According to PBEsol on r2SCAN geometries, Cu_i diffusion in hexagonal hafnium metal (#194) (remark: the same calculation in r2SCAN missed its lab check; a lower path may be missing) has an energy of the highest saddle above the substitutional guest of 2.07 eV.